Q: What does PBEsol on r²SCAN+rVV10 geometries give for a free-standing (001) slab of polar orthorhombic (Pca21) ZrO₂ with 6 cation layers (polar axis c, 1×2 cell, with 2 × (OH⁻ added on the positive face and H⁺ added on the negative face), doped with 1 Ti for Zr per 53 Å² cell, dopants in the outermost cation layer at the polarization's negative face) (remark: the same calculation in r2SCAN+rVV10 missed its lab check)?
A: The Ti segregation energy relative to the film centre (negative if favourable) is -0.579 eV per Ti.

Q: What does r²SCAN+rVV10 give for a free-standing (001) slab of polar orthorhombic (Pca21) HfO₂ with 6 cation layers (polar axis c, 1×2 cell, with 2 × (OH⁻ added on the positive face and H⁺ added on the negative face), doped with 1 Ti for Hf per 52 Å² cell, dopants in the outermost cation layer at the polarization's positive face) (remark: this method missed its lab check)?
A: The Ti segregation energy relative to the film centre (negative if favourable) is -0.989 eV per Ti.